We ran GGA-PBEsol on Au incorporated on the Pt sublattice (12-fold site) in hexagonal CoPt2 in P-62m (1 of 18 replaced) (remark: doubtful: the average over energy may be far from the value at the Fermi level itself, and can even change the other way) and found that its spin polarization near the Fermi level is -54.74 %.